Q: What does r2SCAN give for fergusonite LaNbO4 in C2/c (+1% biaxial strain in the (010) plane)?
A: The strain energy Es is 2.157 meV per atom and the mean in-plane normal stress in the tension-positive convention is 2.438 GPa.

Q: What does PET-MAD-S 1.6+D3(BJ) (machine-learned potential) give for HfO8Si2Ti in C222, No. 21 (-2.25% uniaxial strain along [010], other dimensions held)?
A: The strain energy Es is 5.397 meV per atom and the uniaxial normal stress (compression negative) is -7.334 GPa.

Q: What does PBEsol give for Al2GaN4Sc in P3m1, No. 156 (-0.5% uniaxial strain along [0001])?
A: The strain energy Es is 0.213 meV per atom and the uniaxial normal stress (compression negative) is -1.168 GPa.

Task: estimate the HSE06 result for Au6Hg2Pt3Zn in Cmm2, No. 35 (-1% biaxial strain in the (100) plane) (remark: doubtful).
Answer: strain energy Es 1.501 meV per atom

Q: What does PBEsol give for Sb2SO6 in C2/c (-2.25% biaxial strain in the (010) plane)?
A: The strain energy Es is 3.227 meV per atom and the mean in-plane normal stress in the tension-positive convention is -1.786 GPa.

Task: estimate the HSE06+D3(BJ) result for HfPtSe6Zr in P3m1, No. 156 (+2.25% shear strain between [11-20] and [1-100]).
Answer: strain energy Es 2.052 meV per atom and τ 1.281 GPa

Task: estimate the SevenNet-l3i5+D3(BJ) (machine-learned potential) result for 1T-platinum(IV) sulfide (+3% biaxial strain in the (10-10) plane, other dimensions held).
Answer: strain energy Es 14.54 meV per atom and mean in-plane normal stress in the tension-positive convention 3.940 GPa

Task: estimate the r2SCAN+D4 result for MgCu2In2S5 in Cm (+1.5% biaxial strain in the (010) plane).
Answer: strain energy Es 3.619 meV per atom and mean in-plane normal stress in the tension-positive convention 1.806 GPa

Task: estimate the r2SCAN result for H6LaNaRu in F-43m, No. 216 (+4.5% shear strain between [001] and [110]).
Answer: strain energy Es 2.330 meV per atom and τ 1.535 GPa

Task: estimate the r2SCAN result for Cl6InSeTl in I-4, No. 82 (-0.8% uniaxial strain along [001]).
Answer: strain energy Es 0.099 meV per atom and uniaxial normal stress (compression negative) -0.153 GPa

Task: estimate the r2SCAN+rVV10 result for HfPtSe6Sn in R3, No. 146 (+2.4% biaxial strain in the (0001) plane).
Answer: strain energy Es 10.34 meV per atom and mean in-plane normal stress in the tension-positive convention 2.714 GPa

Q: What does r2SCAN give for strontium metavanadate in C2/m, No. 12 (+0.8% biaxial strain in the (010) plane)?
A: The strain energy Es is 0.436 meV per atom and the mean in-plane normal stress in the tension-positive convention is 0.676 GPa.

Task: estimate the PBEsol result for Al2AsIn2PSb2 in Fmm2, No. 42 (-2% uniaxial strain along [100]).
Answer: strain energy Es 2.814 meV per atom and uniaxial normal stress (compression negative) -1.643 GPa

Task: estimate the PBEsol+D3(BJ) result for Cu2GeMgTe4 in I-42m, No. 121 (+4.5% biaxial strain in the (001) plane).
Answer: strain energy Es 17.50 meV per atom and mean in-plane normal stress in the tension-positive convention 2.218 GPa

Q: What does r2SCAN give for dibarium germanate in I4/mmm, No. 139 (+2% uniaxial strain along [001], other dimensions held)?
A: The strain energy Es is 2.817 meV per atom and the uniaxial normal stress (compression negative) is 2.855 GPa.

Q: What does PET-OMat-S+D3(BJ) (machine-learned potential) give for Hg4SSeTe2 in I-42m, No. 121 (-1.2% uniaxial strain along [110])?
A: The strain energy Es is 0.520 meV per atom and the uniaxial normal stress (compression negative) is -0.462 GPa.

Task: estimate the MACE-MPA-0+D3(BJ) (machine-learned potential) result for SSe4Zn5 in R3m, No. 160 (+2.4% biaxial strain in the (11-20) plane).
Answer: strain energy Es 9.628 meV per atom and mean in-plane normal stress in the tension-positive convention 2.854 GPa

Q: What does r2SCAN+D3(BJ) give for BaO6SSe in R3, No. 146 (+1.6% biaxial strain in the (0001) plane)?
A: The strain energy Es is 1.759 meV per atom and the mean in-plane normal stress in the tension-positive convention is 0.844 GPa.

Task: estimate the LDA result for K2AgIrCl6 in P-3m1 (-0.5% uniaxial strain along [1-100]).
Answer: strain energy Es 0.090 meV per atom and uniaxial normal stress (compression negative) -0.146 GPa

Q: What does PBEsol give for Ga2Li2S3Se in C2, No. 5 (+4.5% shear strain between [001] and [010])?
A: The strain energy Es is 2.905 meV per atom and the τ is 1.013 GPa.

Task: estimate the LDA result for AsCo2S2Sb in P21, No. 4 (+3% uniaxial strain along [001], other dimensions held).
Answer: strain energy Es 13.06 meV per atom and uniaxial normal stress (compression negative) 9.115 GPa

Q: What does PET-OMat-S (machine-learned potential) give for Mo4NbSi in Amm2, No. 38 (+2% uniaxial strain along [001], other dimensions held)?
A: The strain energy Es is 5.584 meV per atom and the uniaxial normal stress (compression negative) is 5.565 GPa.

Q: What does rigid-ion Morse (force field) give for akimotoite (MgSiO3) in R-3 (+2.25% shear strain between [11-20] and [0001])?
A: The strain energy Es is 0.956 meV per atom and the τ is 1.476 GPa.

Task: estimate the r2SCAN result for O8Sr6Zr in Fm-3m, No. 225 (+3% uniaxial strain along [111]).
Answer: strain energy Es 6.943 meV per atom and uniaxial normal stress (compression negative) 4.316 GPa

Q: What does LDA give for Ga2S2Te in Cc, No. 9 (+1.5% uniaxial strain along [100])?
A: The strain energy Es is 1.018 meV per atom and the uniaxial normal stress (compression negative) is 0.874 GPa.

Q: What does r2SCAN give for Ga3Al2AsSb4 in Imm2 (-0.75% uniaxial strain along [010])?
A: The strain energy Es is 0.452 meV per atom and the uniaxial normal stress (compression negative) is -0.700 GPa.

Task: estimate the PBEsol result for O7Si2SrZr in C2, No. 5 (-1% biaxial strain in the (001) plane).
Answer: strain energy Es 1.579 meV per atom and mean in-plane normal stress in the tension-positive convention -1.974 GPa

Q: What does r2SCAN give for Ge3Si7 in Imm2, No. 44 (-0.5% uniaxial strain along [010])?
A: The strain energy Es is 0.271 meV per atom and the uniaxial normal stress (compression negative) is -0.836 GPa.

Task: estimate the PET-OMAD-S (machine-learned potential) result for AsO5Ta in P4/nmm, No. 129 (-3.6% uniaxial strain along [110]).
Answer: strain energy Es 7.614 meV per atom and uniaxial normal stress (compression negative) -5.072 GPa

Task: estimate the PET-OMat-S+D3(BJ) (machine-learned potential) result for zinc metagermanate in Amm2, No. 38 (+2.4% uniaxial strain along [010], other dimensions held).
Answer: strain energy Es 6.001 meV per atom and uniaxial normal stress (compression negative) 5.440 GPa

Task: estimate the PET-OMat-S (machine-learned potential) result for B3 beryllium selenide (-0.5% biaxial strain in the (001) plane).
Answer: strain energy Es 0.417 meV per atom and mean in-plane normal stress in the tension-positive convention -0.736 GPa

Q: What does GFN1-xTB (tight binding) give for Nb6Cr in C2/m (+0.5% uniaxial strain along [100])?
A: The strain energy Es is 0.118 meV per atom and the uniaxial normal stress (compression negative) is 0.438 GPa.